Simulation summary

Formula, System, Method, Remark, Intensity-weighted band center in the harmonic approximation [1/cm]
"Si(100)-(2×1), with one H on each dimer atom", "band of the bend of SiH bonded to three Si (4 modes per cell) at the reacting site after the step Si-H* + RuCp2 → Si-Ru(C5H5)* + CpH, 1.2 nm² cell", DFT-PBEsol, the product may have lower forms, 590
amorphous SiO2 with 4.1 OH/nm², "band of the antisymmetric C-H stretch of CH3 bonded to N (the higher in wavenumber of 2 such; 3 modes per cell) at the reacting site before the step O-H* + O-Hf(NEtMe)3* → (O)2Hf(NEtMe)2* + HNEtMe (earlier: Hf(NEtMe)4 binds at O-H and loses NEtMe as HNEtMe), cell covering 1.5 square nanometres", DFT-PBEsol, "such values missed their lab check in r2SCAN+rVV10; one small patch, and a learned potential made the glass", 3006